Relaxed structures from a DFT study of an O vacancy near the interface of HfSiO4 on Si(001)

They can include metastable forms and reference structures, such as a clean host or a free molecule. Learned potentials proposed many of the starting structures, and made any amorphous part.

A periodic cell (H8Hf38O175Si246), relaxed in HSE06:
467
Lattice="10.8885 10.8885 0 -10.8885 10.8885 0 -1.2979 0.0441 32.6726" pbc="T T T"
O 1.188 3.936 0.095
O 3.593 6.82 0.098
O 1.188 14.829 0.092
O 3.595 17.71 0.091
O -1.642 12.315 0.162
O 9.243 12.315 0.154
Si 4.818 5.771 0.449
Si 4.821 16.662 0.447
Si 0.239 5.225 0.47
Si -5.268 10.25 0.456
Si 5.622 10.249 0.465
Si 0.24 16.117 0.475
Si -3.468 8.661 0.643
Si 7.42 8.659 0.647
Si -2.783 13.388 0.639
Si 8.102 13.39 0.621
Si 2.543 7.925 0.733
Si -0.541 11.235 0.714
Si 10.344 11.235 0.707
Si 2.547 18.818 0.728
Si 2.269 2.887 0.763
Si 2.266 13.777 0.763
Si -1.573 4.182 1.732
Si -1.569 15.072 1.74
Si -4.445 6.877 1.801
Si 6.443 6.875 1.803
Si -4.405 12.129 1.77
Si 6.484 12.134 1.767
Si 3.838 4.151 1.912
Si -7.048 9.528 1.861
Si 3.838 9.526 1.864
Si -1.709 9.576 1.899
Si 9.179 9.577 1.899
Si 3.838 15.041 1.909
Si 1.034 1.414 2.058
Si 1.098 6.727 2.068
Si 1.036 12.306 2.063
Si 1.102 17.621 2.067
Si -3.006 5.492 3.095
Si -3.006 16.381 3.099
Si -0.336 8.176 3.231
Si -8.423 10.885 3.238
Si 2.466 10.885 3.24
Si -5.698 13.574 3.156
Si 5.19 13.575 3.155
Si -0.335 19.067 3.23
Si -0.319 2.851 3.294
Si -5.768 8.153 3.289
Si 5.119 8.151 3.29
Si -3.039 10.921 3.291
Si 7.85 10.924 3.289
Si -0.316 13.741 3.301
Si 2.502 5.43 3.392
Si 2.504 16.321 3.391
Si -4.328 14.974 4.5
Si 6.56 14.975 4.499
Si -1.701 6.819 4.568
Si -4.392 9.534 4.624
Si 1.077 9.525 4.574
Si 6.496 9.536 4.623
Si -7.083 12.274 4.578
Si -1.669 12.319 4.609
Si 3.807 12.275 4.579
Si 9.219 12.319 4.608
Si -1.7 17.709 4.569
Si 1.078 20.415 4.574
Si 1.076 4.104 4.686
Si 3.818 6.828 4.704
Si 1.079 14.995 4.689
Si 3.819 17.717 4.703
Si -0.278 10.922 5.92
Si 10.611 10.923 5.919
Si -5.673 16.316 5.945
Si 5.217 16.317 5.944
Si 2.442 2.711 5.982
Si -0.315 5.492 5.963
Si -3.026 8.17 5.967
Si 2.419 8.2 5.991
Si 7.862 8.171 5.967
Si -5.746 10.915 5.962
Si 5.143 10.915 5.964
Si 2.444 13.6 5.982
Si -3.016 13.662 5.96
Si 7.873 13.662 5.96
Si -0.315 16.382 5.963
Si 2.419 19.089 5.99
Si -1.651 4.118 7.333
Si -4.358 6.8 7.343
Si 1.05 6.838 7.322
Si -7.102 9.563 7.34
Si -1.638 9.553 7.279
Si 3.786 9.563 7.342
Si 9.251 9.553 7.279
Si -9.814 12.245 7.333
Si 1.074 12.245 7.333
Si -4.374 12.282 7.3
Si 6.515 12.283 7.302
Si -7.067 14.982 7.298
Si -1.651 15.006 7.332
Si 3.822 14.982 7.298
Si -4.359 17.688 7.343
Si 1.051 17.728 7.321
Si 2.442 5.467 8.637
Si -3.006 10.905 8.636
Si 7.883 10.905 8.638
Si 2.443 16.356 8.636
Si -0.286 2.74 8.68
Si -2.997 5.46 8.718
Si -5.737 8.179 8.683
Si -0.294 8.206 8.668
Si 5.152 8.178 8.685
Si -8.457 10.907 8.714
Si 2.43 10.907 8.716
Si -5.718 13.636 8.668
Si -0.286 13.629 8.679
Si 5.17 13.637 8.669
Si -2.998 16.347 8.718
Si -0.294 19.093 8.668
Si -1.672 1.371 10.018
Si 1.106 4.11 10.012
Si -7.115 6.818 10.032
Si 3.772 6.817 10.035
Si -1.635 6.852 10.04
Si -4.348 9.548 10.022
Si 6.541 9.547 10.024
Si -7.066 12.287 10.027
Si -1.672 12.26 10.017
Si 3.822 12.288 10.028
Si 1.105 15 10.01
Si -1.635 17.738 10.04
Si -4.377 4.093 10.06
Si -9.822 9.527 10.052
Si 1.064 9.528 10.054
Si -4.377 14.979 10.059
Si -3.037 2.7 11.41
Si -5.746 5.474 11.398
Si -0.251 5.486 11.358
Si -8.463 8.165 11.423
Si -3.002 8.191 11.412
Si 2.423 8.168 11.424
Si -11.203 10.895 11.367
Si -5.703 10.923 11.373
Si -0.318 10.897 11.37
Si 5.182 10.922 11.373
Si -3.035 13.589 11.412
Si -8.395 13.668 11.379
Si 2.491 13.671 11.377
Si -5.747 16.357 11.397
Si -0.251 16.373 11.36
Si -3.003 19.075 11.414
Si -1.639 4.116 12.647
Si -9.783 12.265 12.621
Si 1.103 12.27 12.62
Si -7.052 9.555 12.706
Si 3.832 9.557 12.71
Si -1.637 15.004 12.652
Si -4.389 6.832 12.752
Si 1.072 6.8 12.808
Si -1.658 9.558 12.788
Si -4.4 12.242 12.832
Si 6.487 12.242 12.829
Si -7.056 15.009 12.816
Si 3.832 15.013 12.811
Si -4.396 17.716 12.753
Si 1.074 17.688 12.81
Si -1.653 20.444 12.782
Si -0.231 2.755 13.913
Si -0.228 13.647 13.922
Si -3.027 5.404 14.03
Si -8.438 10.929 13.993
Si 2.443 10.937 13.992
Si -3.031 16.289 14.03
Si -5.712 8.247 14.129
Si -0.317 8.174 14.143
Si 5.165 8.236 14.129
Si -0.316 19.059 14.145
Si 2.475 5.476 14.191
Si -3.042 10.862 14.198
Si 7.848 10.855 14.185
Si -5.729 13.635 14.229
Si 5.152 13.637 14.222
Si 2.475 16.363 14.194
Si -1.58 1.44 15.264
Si -1.579 12.336 15.276
Si 1.06 4.037 15.393
Si -1.789 6.824 15.417
Si -9.729 9.554 15.377
Si 1.153 9.558 15.37
Si 1.066 14.925 15.409
Si -1.795 17.713 15.415
Si -4.278 4.072 15.55
Si -7.019 6.874 15.53
Si 3.847 6.879 15.542
Si -7.211 12.272 15.491
Si 3.673 12.281 15.489
Si -4.275 14.962 15.563
Si -4.36 9.489 15.677
Si 6.531 9.482 15.654
Si -0.495 5.291 16.568
Si -11.017 11.077 16.561
Si -0.131 11.074 16.565
Si -0.492 16.192 16.565
Si -5.249 5.877 16.691
Si -5.263 16.767 16.689
Si -2.531 2.956 16.773
Si -8.138 8.528 16.81
Si 2.728 8.544 16.823
Si -5.986 10.793 16.82
Si 4.897 10.773 16.78
Si -2.519 13.853 16.791
Si -3.545 7.543 16.881
Si -8.879 13.326 16.859
Si 2.009 13.323 16.885
Si -3.557 18.431 16.873
O -1.525 4.187 17.21
O -1.516 15.09 17.223
O 0.899 12.148 17.315
O -9.987 12.152 17.309
O 3.851 9.642 17.445
O -7.04 9.649 17.52
H -0.896 10.34 17.604
H -0.897 21.225 17.591
O 0.306 6.143 17.684
O 0.315 17.071 17.664
O -2.682 2.053 18.092
H -5.637 5.512 18.076
O -5.528 11.702 18.113
O 5.377 11.67 18.079
O -2.657 12.945 18.108
H -5.636 16.404 18.078
O -8.787 8.192 18.273
O 2.027 8.226 18.254
O -8.53 13.85 18.348
O 2.345 13.838 18.38
O -3.232 7.541 18.493
O -3.243 18.427 18.485
Hf 0.615 7.176 19.283
Hf 0.602 18.05 19.297
O -7.719 11.543 19.633
O 3.177 11.539 19.609
Si -6.09 11.902 19.611
Si 4.807 11.892 19.561
O -0.942 8.57 19.791
O -11.191 11.341 19.819
O -0.953 19.448 19.761
Hf -2.033 1.733 19.939
Hf -7.675 9.424 19.881
O -0.265 11.347 19.867
O -1.075 5.889 20.018
Hf -2.027 12.616 19.964
Hf -9.35 13.007 19.988
Hf 1.521 12.971 20.021
O -1.063 16.777 20.011
O -6.73 7.739 20.111
O 4.138 7.779 20.091
Hf 3.225 9.499 20.133
O -0.107 3.264 20.154
O 5.111 13.347 20.166
O -5.791 13.36 20.216
O -0.095 14.155 20.167
O 1.961 6.254 20.311
O -9.6 9.224 20.313
O -3.351 11.28 20.316
O 7.531 11.287 20.309
O 4.362 15.946 20.271
O -6.532 15.976 20.274
O 1.963 17.135 20.317
Hf -2.627 7.293 20.363
O 1.297 9.222 20.409
O -2.542 14.53 20.448
Hf -2.632 18.187 20.351
O -2.547 3.638 20.453
Si -0.203 9.844 20.54
O -5.666 10.559 20.483
O 5.22 10.583 20.496
Si -0.211 20.736 20.487
Si -1.163 4.396 20.727
Si 3.518 6.409 20.736
Si -1.159 15.284 20.726
Si 3.523 17.263 20.747
Si -6.627 14.536 21.003
Si 4.272 14.5 20.973
O 2.748 14.037 21.106
O -8.166 14.088 21.082
O -3.289 8.983 21.276
O 7.607 8.997 21.265
Si -4.245 10.37 21.449
Si 6.65 10.382 21.447
O -3.828 6.211 21.662
O -3.821 17.126 21.66
O -9.486 11.847 21.881
O 1.444 11.916 21.969
O -0.597 20.795 22.047
O -1.532 1.655 22.091
O -7.708 9.769 22.051
O -0.601 9.928 22.093
O -1.534 12.561 22.111
O 3.224 9.908 22.177
O -0.917 4.737 22.302
O -7.263 6.567 22.327
O 3.606 6.649 22.312
O -0.92 15.631 22.298
O -1.586 18.258 22.34
O -1.6 7.36 22.356
O 4.919 14.66 22.486
O -5.971 14.78 22.499
O -5.14 9.246 22.616
O 5.759 9.263 22.61
Si -8.211 11.191 22.709
O -3.943 11.455 22.666
O 6.917 11.495 22.655
Si 2.807 11.438 22.887
O -7.056 12.256 22.921
Si -2.84 12.562 23.126
Si 8.053 12.574 23.109
Si -1.226 6.036 23.226
Hf -3.537 7.998 23.2
Si -1.222 16.936 23.215
Hf -3.533 18.89 23.18
Hf -4.321 5.019 23.316
Hf -6.747 8.197 23.331
Hf -11.056 11.283 23.296
Hf -0.132 11.306 23.332
Hf -4.316 15.927 23.33
O -3.482 3.133 23.372
Hf 4.146 8.23 23.366
O -3.528 14.003 23.367
O -5.145 6.951 23.896
O 5.745 6.974 23.891
O -8.796 8.001 24.031
O 2.09 8.021 24.049
O -2.64 5.889 24.056
O -9.031 10.908 24.092
O -2.628 16.801 24.052
O 0.045 6.207 24.182
O 1.859 10.985 24.189
Hf -6.329 13.589 24.198
Hf 4.442 13.579 24.198
O 0.047 17.089 24.174
O 8.927 11.883 24.332
O -1.953 11.897 24.357
O 7.859 9.135 24.648
O -3.028 9.128 24.666
Si 1.337 6.846 24.892
Si 1.334 17.728 24.884
O -0.227 20.92 24.939
O -0.225 10.033 24.964
O -5.232 12.214 25.018
O 5.5 12.18 24.989
O 5.544 15.211 25.128
O 2.428 5.687 25.226
O -6.915 9.215 25.17
O 3.975 9.223 25.202
O -5.26 15.276 25.164
O 2.418 16.571 25.238
O -7.888 14.03 25.323
O 2.914 14.022 25.325
Hf -9.147 9.45 25.722
Hf 1.732 9.462 25.742
Hf -2.022 10.325 25.794
Hf 8.868 10.319 25.778
Si 2.518 4.408 26.21
O 0.949 7.7 26.206
Si 2.474 15.298 26.228
O 0.946 18.592 26.192
Si 5.869 11.98 26.54
Si -4.985 11.996 26.574
Si -6.372 9.284 26.697
Si 4.516 9.268 26.728
O 7.422 11.595 26.831
O -1.076 1.17 26.947
O 1.066 4.279 26.937
O -3.453 11.569 26.908
O -1.071 12.062 26.975
O 1.029 15.185 26.961
O -5.261 8.171 27.074
O 5.625 8.151 27.091
O -5.835 10.744 27.08
O 5.074 10.723 27.107
Hf -5.213 4.415 27.202
O -9.714 10.634 27.216
Hf -5.188 15.318 27.214
O 1.172 10.616 27.264
O -5.259 13.392 27.303
O 5.608 13.378 27.265
O -1.925 9.187 27.416
O -7.305 15.51 27.444
O 3.561 15.484 27.443
O -1.928 20.076 27.403
O -7.744 9.129 27.521
O 3.147 9.123 27.553
O -3.296 4.718 27.715
O -3.275 15.616 27.744
Si -10.705 11.664 27.826
Si 0.186 11.663 27.851
O -9.785 12.904 28.398
O 1.112 12.906 28.413
O -5.733 6.142 28.635
Si -5.117 7.65 28.626
Si 5.777 7.648 28.649
Hf 8.373 11.986 28.631
Hf -2.506 11.982 28.681
O -5.716 17.028 28.67
O -1.348 3.212 28.848
Hf 0.574 4.097 28.774
Hf 0.572 14.982 28.806
Si -2.438 8.894 28.908
O -1.342 14.101 28.895
Si -2.438 19.789 28.899
Si -2.268 4.598 28.96
O -3.534 7.687 28.998
Si -2.263 15.489 28.995
O -3.525 18.579 29.008
O -0.949 5.605 29.052
O -7.379 11.733 29.072
O 3.523 11.737 29.079
O -0.943 16.496 29.081
O -11.514 11.202 29.185
O -0.618 11.207 29.216
O 7.808 10.279 29.436
O -3.07 10.266 29.471
O 5.237 14.699 29.527
O 1.591 5.709 29.648
O -6.017 8.555 29.592
O 4.881 8.562 29.608
Si -8.606 12.583 29.578
Si 2.293 12.581 29.589
O -5.655 14.694 29.56
Hf 3.661 5.036 29.715
Hf -7.561 9.783 29.684
Hf 3.329 9.784 29.696
O 7.156 12.969 29.745
Hf 3.66 15.929 29.716
O 1.597 16.602 29.66
O -1.111 8.507 29.83
O -3.73 12.966 29.788
O -1.113 19.405 29.825
O -9.3 8.79 29.927
O 1.595 8.779 29.946
O -8.507 14.195 29.885
O 2.39 14.194 29.902
O -3.184 4.549 30.304
O -3.186 15.44 30.334
Si -4.351 3.395 30.409
Hf 0.151 7.011 30.407
Si -4.355 14.285 30.437
Hf 0.15 17.908 30.41
O 1.564 11.547 30.61
O -9.34 11.56 30.606
Hf -10.725 10.105 30.741
Hf 0.171 10.094 30.755
O 3.952 5.379 31.603
O -7.054 10.264 31.579
O 3.84 10.267 31.589
O 3.962 16.269 31.6
O -0.958 6.087 31.733
O -0.956 16.989 31.744
H -4.337 8.304 31.948
O 6.119 14.065 31.944
H 6.55 8.305 31.952
O -4.775 14.073 31.973
O 0.393 8.411 32.066
O -11.938 10.779 32.072
O -1.038 10.78 32.084
O 0.403 19.312 32.059
H -9.225 13.12 32.335
H 1.658 13.12 32.334
